{"compound": "NaCu₃ZrSe₂S₂", "space_group": "Cmm2", "method": "DFT-LDA", "hole effective mass (harmonic mean over directions) [m₀]": 0.676}
{"compound": "half-Heusler NbCoGe", "method": "r2SCAN+rVV10", "remark": "doubtful", "hole effective mass (harmonic mean over directions) [m₀]": 1.172}
{"compound": "Ga2BN2P", "space_group": "Imm2", "method": "DFT-LDA", "hole effective mass (harmonic mean over directions) [m₀]": 0.355}
{"compound": "CdSbAsO₅", "space_group": "P1̄", "method": "LAK", "hole effective mass (harmonic mean over directions) [m₀]": 1.471}
{"compound": "K6ZnCdH10", "space_group": "I-42m", "method": "r2SCAN+D3(BJ)", "hole effective mass (harmonic mean over directions) [m₀]": 2.032}
{"compound": "H6InGaN2F6", "space_group": "Cm", "method": "r2SCAN meta-GGA", "remark": "doubtful", "hole effective mass (harmonic mean over directions) [m₀]": 4.303}
{"compound": "In₃Al₂NP₄", "space_group": "Cm", "method": "r2SCAN meta-GGA", "remark": "doubtful", "hole effective mass (harmonic mean over directions) [m₀]": 0.254}
{"compound": "CsLiCdTe2", "space_group": "I-4m2", "method": "HSE06 hybrid DFT", "hole effective mass (harmonic mean over directions) [m₀]": 0.515, "arithmetic mean of the Voigt and Reuss shear moduli [GPa]": 10.86, "polycrystalline Young's modulus (Hill) [GPa]": 27.17, "C11 [GPa]": 43.02, "C12 [GPa]": 6.19, "C13 [GPa]": 9.98}
{"compound": "Pb5SSe3Te", "space_group": "I4mm", "method": "rMS-RPBEl", "hole effective mass (harmonic mean over directions) [m₀]": 0.300}
{"compound": "MgCuP", "space_group": "P63mc", "method": "r2SCAN meta-GGA", "hole effective mass (harmonic mean over directions) [m₀]": 0.272}
{"compound": "CaZrSiGeO₇", "space_group": "P1", "method": "GGA-PBEsol", "remark": "doubtful", "hole effective mass (harmonic mean over directions) [m₀]": 3.117}
{"compound": "AgAu3Hg4Se2S2", "space_group": "P1", "method": "SOGGA", "hole effective mass (harmonic mean over directions) [m₀]": 0.220}
{"compound": "Al3GaN3P", "space_group": "Pm", "method": "r2SCAN meta-GGA", "hole effective mass (harmonic mean over directions) [m₀]": 0.405, "enthalpy of mixing ΔH_mix from the Pm end members Al₄N₃P and Ga₄N₃P [meV/atom]": 2.249}
{"compound": "BeAg₂SnS₄", "space_group": "I4̄", "method": "r2SCAN meta-GGA", "hole effective mass (harmonic mean over directions) [m₀]": 0.636}
{"compound": "Al3InGa6P10", "space_group": "P1", "method": "HSE06 hybrid DFT", "hole effective mass (harmonic mean over directions) [m₀]": 0.263, "enthalpy of mixing ΔH_mix from the Imm2 end members In₂Ga₃P₅ and Al₂Ga₃P₅ [meV/atom]": 0.691}
{"compound": "InAlSe3", "space_group": "R3m", "method": "TASK", "hole effective mass (harmonic mean over directions) [m₀]": 1.100}
{"compound": "CsRbAuCl", "space_group": "R3m", "method": "MS0", "hole effective mass (harmonic mean over directions) [m₀]": 3.608}
{"compound": "Mg₆S₅Se", "space_group": "C2/m", "method": "SCAN+rVV10", "hole effective mass (harmonic mean over directions) [m₀]": 0.507}
{"compound": "Cd₃HgS₃Se", "space_group": "Cm", "method": "DFT-LDA", "hole effective mass (harmonic mean over directions) [m₀]": 0.153}
{"compound": "ZrSHCl", "space_group": "R3m", "system": "two-dimensional crystal, 2 layers", "method": "GGA-PBEsol", "hole effective mass (harmonic mean over directions) [m₀]": 0.592}
{"compound": "KScSeTe", "space_group": "R3m", "method": "AM05", "hole effective mass (harmonic mean over directions) [m₀]": 0.319}
{"compound": "ReSeTe", "space_group": "P1̄", "system": "two-dimensional crystal, 1 layer", "method": "rVV10", "hole effective mass (harmonic mean over directions) [m₀]": 0.753}
{"compound": "Cs2KRhCl6", "space_group": "Fm-3m", "method": "SG4", "hole effective mass (harmonic mean over directions) [m₀]": 4.015}
{"compound": "K2Li2ThS4", "space_group": "C2/m", "method": "r2SCAN meta-GGA", "hole effective mass (harmonic mean over directions) [m₀]": 3.957}